- Ag2PdGaF6 (P-1): r2SCAN mean Ag Bader volume 17.9 Å³, mean Pd Bader volume 17.1 Å³, mean Ga Bader volume 6.4 Å³, mean F Bader volume 12.1 Å³
- KOsCl6 (#148): r²SCAN+rVV10 mean K Bader volume 21.8 Å³, mean Os Bader volume 12.8 Å³, mean Cl Bader volume 27.5 Å³
- BaCaZnIn (F-43m): r2SCAN mean Ba Bader volume 29.2 Å³, mean Ca Bader volume 17.4 Å³, mean Zn Bader volume 35.0 Å³, mean In Bader volume 45.7 Å³
- ScPt5Ge (P4/mmm): r2SCAN mean Sc Bader volume 9.1 Å³, mean Pt Bader volume 18.5 Å³, mean Ge Bader volume 11.1 Å³
- Y3Cu2Zn9 (Immm): r2SCAN mean Y Bader volume 15.8 Å³, mean Cu Bader volume 16.1 Å³, mean Zn Bader volume 17.6 Å³
- Ti4CoNi (P4/mcc): r2SCAN mean Ti Bader volume 12.9 Å³, mean Co Bader volume 18.4 Å³, mean Ni Bader volume 18.2 Å³
- AgCuZnF6 (C2/c): r²SCAN+U mean Ag Bader volume 15.8 Å³, mean Cu Bader volume 8.9 Å³, mean Zn Bader volume 8.5 Å³, mean F Bader volume 13.5 Å³
- Cu2CoGa (#123): r2SCAN mean Cu Bader volume 11.8 Å³, mean Co Bader volume 11.8 Å³, mean Ga Bader volume 12.6 Å³
- HfFe6Ge6 (#71): r2SCAN mean Hf Bader volume 13.9 Å³, mean Fe Bader volume 11.3 Å³, mean Ge Bader volume 16.3 Å³
- FeAl6 (#63): r2SCAN mean Fe Bader volume 31.4 Å³, mean Al Bader volume 11.9 Å³
- ZrMoZn (R-3m): r2SCAN mean Zr Bader volume 16.0 Å³, mean Mo Bader volume 19.9 Å³, mean Zn Bader volume 16.8 Å³
- LiTlBe2Cl6 (#15): r²SCAN+rVV10 mean Li Bader volume 3.9 Å³, mean Tl Bader volume 32.1 Å³, mean Be Bader volume 1.8 Å³, mean Cl Bader volume 31.8 Å³
- CaPd5In2 (#139): r2SCAN mean Ca Bader volume 12.0 Å³, mean Pd Bader volume 19.4 Å³, mean In Bader volume 15.3 Å³
- Fe3Se4 (#12): r2SCAN mean Fe Bader volume 11.2 Å³, mean Se Bader volume 26.9 Å³
- Sc2VPd9 (#123): r2SCAN mean Sc Bader volume 9.9 Å³, mean V Bader volume 10.2 Å³, mean Pd Bader volume 17.1 Å³
- Au3SnP7 (#11): r2SCAN mean Au Bader volume 22.8 Å³, mean Sn Bader volume 18.8 Å³, mean P Bader volume 18.1 Å³
- SrYCuTe2S (#63): r²SCAN+rVV10 mean Sr Bader volume 19.6 Å³, mean Y Bader volume 15.2 Å³, mean Cu Bader volume 15.0 Å³, mean Te Bader volume 39.8 Å³, mean S Bader volume 27.2 Å³
- GdCu2 (#74): r2SCAN mean Gd Bader volume 18.0 Å³, mean Cu Bader volume 17.9 Å³
- C16H10Cl4O6Zn (#2): r²SCAN+rVV10 mean Zn Bader volume 11.3 Å³, mean H Bader volume 6.2 Å³, mean C Bader volume 9.2 Å³, mean O Bader volume 15.4 Å³, mean Cl Bader volume 29.1 Å³
- Ba2PtAu (Fm-3m): r2SCAN mean Ba Bader volume 25.7 Å³, mean Pt Bader volume 34.6 Å³, mean Au Bader volume 32.4 Å³
- LaPd2AsP (#129): r2SCAN mean La Bader volume 21.0 Å³, mean Pd Bader volume 18.1 Å³, mean As Bader volume 18.7 Å³, mean P Bader volume 18.2 Å³
- BaAg2GaTe4 (#121): r²SCAN+rVV10 mean Ag Bader volume 24.8 Å³, mean Ba Bader volume 27.8 Å³, mean Ga Bader volume 16.8 Å³, mean Te Bader volume 38.6 Å³
- Mg6RhGa12 (#148): r2SCAN mean Mg Bader volume 6.5 Å³, mean Rh Bader volume 24.1 Å³, mean Ga Bader volume 23.2 Å³
- Ba3GeO5 (I4/mcm): r2SCAN mean Ba Bader volume 23.3 Å³, mean Ge Bader volume 7.9 Å³, mean O Bader volume 15.6 Å³